Crystal & System & Functional & Remark & Dipolar hyperfine coupling constant of ¹⁸¹Ta (T in A∥ = a_iso + 2T) [MHz] \\
\hline
ferroelectric orthorhombic HfO2 & Ta dopant on a Hf site (TaHf), charge -1, spin 1, about C1 symmetry, nucleus: Ta with 7 O at 2.12 to 2.31 Å, part of the defect and with the most spin & r2SCAN on HSE06 geometries & transition-metal guests' couplings missed their lab check; the electron may be partly the host's own; the orbital term is left out, and may be large; the isotropic part lacks core polarization; in a test radical the isotropic part was over 25% off the all-electron value & 13.3 \\